Calculated properties

r²SCAN predicts that Pt2RhGe (Fmmm, #69) has a permittivity at 633 nm (ε1) of 4.6 and a permittivity at 633 nm (ε2) of 32.

r²SCAN predicts that CaIrInSn (Cmc21, #36) has a permittivity at 633 nm (ε1) of -0.15 and a permittivity at 633 nm (ε2) of 12.

r²SCAN gives Sc2In (P63/mmc, #194) a permittivity at 633 nm (ε1) of -0.03 and a permittivity at 633 nm (ε2) of 15.

r²SCAN predicts that Pd2Au5Zn5 (C2/m, #12) has a permittivity at 633 nm (ε1) of -12 and a permittivity at 633 nm (ε2) of 7.6.

r²SCAN predicts that YNiSi (I41md) has a permittivity at 633 nm (ε1) of -7.6 and a permittivity at 633 nm (ε2) of 13.

r²SCAN predicts that LaPt9In2 (R-3m, #166) has a permittivity at 633 nm (ε1) of -6.9 and a permittivity at 633 nm (ε2) of 32.

r²SCAN predicts that TiNi2Ga2 (Pmmn, #59) has a permittivity at 633 nm (ε1) of 2.7 and a permittivity at 633 nm (ε2) of 19.

r²SCAN predicts that VMoP2 (P-3m1) has a permittivity at 633 nm (ε1) of 2.3 and a permittivity at 633 nm (ε2) of 23.

r²SCAN gives HfZr2NiCu2In3 (Amm2, #38) a permittivity at 633 nm (ε1) of 3.4 and a permittivity at 633 nm (ε2) of 21.

r²SCAN gives TiVW2 (Immm, #71) a permittivity at 633 nm (ε1) of -0.31 and a permittivity at 633 nm (ε2) of 22.

r²SCAN predicts that Ti2FeCo3 (R-3m, #166) has a permittivity at 633 nm (ε1) of -4.8 and a permittivity at 633 nm (ε2) of 29.

r²SCAN predicts that Zn2Ga8Al (C2/m, #12) has a permittivity at 633 nm (ε1) of -22 and a permittivity at 633 nm (ε2) of 37.

r²SCAN predicts that ScZrIn6 (P4/mmm, #123) has a permittivity at 633 nm (ε1) of -5.1 and a permittivity at 633 nm (ε2) of 31.

r²SCAN predicts that ZrPd7Sb2 (I4/mmm, #139) has a permittivity at 633 nm (ε1) of -3.4 and a permittivity at 633 nm (ε2) of 33.

r²SCAN gives Y3Zn2 (P4/mmm, #123) a permittivity at 633 nm (ε1) of 0.33 and a permittivity at 633 nm (ε2) of 15.

r²SCAN predicts that CaRh3ZnGa (P-6m2, #187) has a permittivity at 633 nm (ε1) of -14 and a permittivity at 633 nm (ε2) of 15.

r²SCAN gives Sm2Al3Ge4 (Cmce) a permittivity at 633 nm (ε1) of 1.4 and a permittivity at 633 nm (ε2) of 35.

r²SCAN gives YNiPtGa (P63mc, #186) a permittivity at 633 nm (ε1) of -5.4 and a permittivity at 633 nm (ε2) of 14.

r²SCAN+U predicts that Sr2FeAlO6 (Fm-3m, #225) has a permittivity at 633 nm (ε1) of 3.7 and a permittivity at 633 nm (ε2) of 11.

r²SCAN+rVV10 predicts that SrCoP (P4/nmm, #129) has a permittivity at 633 nm (ε1) of -1.6 and a permittivity at 633 nm (ε2) of 9.4.

r²SCAN gives MgZn2Sb2 (P-3m1, #164) a permittivity at 633 nm (ε1) of 24 and a permittivity at 633 nm (ε2) of 13.

r²SCAN gives Na6BaHg2 (P4/mmm, #123) a permittivity at 633 nm (ε1) of -11 and a permittivity at 633 nm (ε2) of 2.6.

r²SCAN+rVV10 predicts that Bi2SbSe3 (P-3m1) has a permittivity at 633 nm (ε1) of 25 and a permittivity at 633 nm (ε2) of 13.

r²SCAN+rVV10 gives AuSn2Se (R-3m, #166) a permittivity at 633 nm (ε1) of -15 and a permittivity at 633 nm (ε2) of 27.